DFT results

Rh2Co, slab model of the (0001) surface, ≈13-Å-thick layer, film plane {111} in the underlying cubic frame, outermost Rh exchanged for Ag by DFT-LDA → density of states N(E) averaged over approximately EF ± 0.2 eV 1.113 states/eV per atom, near-EF spin polarization -21.92 %, largest local magnetic moment (spin contribution) 1.746 μ_B
InGaTe2, V_Ga⁰ in a sheet, supercell size: 36 atoms by DFT-LDA (remark: doubtful) → E_vac − EF 5.26 eV
Mg4IrPtAl2 (space group P-6m2), (11-20) facet, 6.5 Å thick by r2SCAN meta-GGA → E_vac − EF 4.06 eV
Hf4NO (space group P21/c), (110) facet, 9.3 Å thick by HSE06 hybrid DFT → density of states N(E) averaged over approximately EF ± 0.2 eV 0.483 states/eV per atom
InNiSb (space group F-43m), (110) surface, 6.6 Å film by HSE06 hybrid DFT (remark: doubtful: it includes the strain energy of another functional's geometry) → specific surface energy 0.73 J m-2
CdSb6S8I4 (space group P-1), S_i⁰, supercell size: 38 atoms, reference: pure elements by SevenNet-0 (machine-learned potential) → energy of formation 0.52 eV
CaLaPd5P2 (space group P4/mmm), Hf_Ca, substitution level 1/4 by DFT (PBEsol) (remark: doubtful) → energy of substitution -0.52 eV
WRh3Al2 (space group P4/mmm), (101) facet, 11.0 Å thick by HSE06 hybrid DFT → E_vac − EF 3.96 eV
Cd5Zn3S6Te2 (space group R3m), V_S⁰ (site 5 of 6), supercell size: 48 atoms, reference: pure elements by DFT (PBEsol) → energy of formation 2.45 eV
BaReF6 (space group R-3m) by HISS → calculated E_gap 5.21 eV
Cs2OsO2Cl4 (space group I4/mmm), (100) facet, 14.4 Å thick by r2SCAN+rVV10 → specific surface energy 0.19 J m-2
Pd2CuIn4 (space group R-3m) by r2SCAN meta-GGA → unit cell dimension a 4.269 angstrom, unit-cell parameter c 27.49 angstrom
Hg3ZnTe4 (space group Pc) by r2SCAN meta-GGA → average distance d_avg from Zn to the 4 nearest atoms 2.678 angstrom
Ti4Co3 (space group P63/m), (0001) facet, 4.2 Å thick by vdW-DF-cx → density of states N(E) averaged over approximately EF ± 0.2 eV 1.023 states/eV per atom
Ga6Al2As7Sb (space group Cm) by DFT (PBEsol) → conduction-band effective mass 0.05 m0
Pt3Se4 (space group R-3m), P_Se (site 2 of 2), substitution level 1/16 by vdW-DF3-opt1 → energy of substitution -0.07 eV
CuNiIrS4 (space group Imma), neutral Ni-on-Ir antisite, 28-atom cell by DFT (PBEsol) → average nearest-neighbor outward relaxation at the defect site -0.066 angstrom, maximum host-atom displacement 0.085 angstrom
W3B (space group Cmcm), (010) surface, 13.8 Å film by DFT (PBEsol) → specific surface energy 3.43 J m-2
Zr5C2N3 (space group I4/mmm) by DFT-LDA → density of states N(E) averaged over approximately EF ± 0.2 eV 0.276 states/eV per atom
CuSn2 (space group Fm-3m) by DFT-LDA (remark: doubtful) → density of states N(E) averaged over approximately EF ± 0.4 eV 0.475 states/eV per atom
Ca2CdBi2 (space group Cmc21), (100) facet, 9.5 Å thick by vdW-DF2 → conduction band minimum below the vacuum level 4.04 eV
Cs3SO4F (space group P-43m), O_i⁰, supercell size: 36 atoms by optPBE-vdW (remark: doubtful: differences from other cells or methods may come from unequal k-meshes, smearings or other settings) → largest local magnetic moment (spin contribution) 1.210 μ_B
Sc3VO7 (space group C2221) by r2SCAN meta-GGA → unit cell dimension a 7.124 angstrom, cell length b 9.779 angstrom, unit-cell parameter c 6.895 angstrom
ZrPt6Cu (space group P4/mmm), Pt_Zr⁰, supercell size: 32 atoms by HISS → density of states N(E) averaged over approximately EF ± 0.4 eV 0.633 states/eV per atom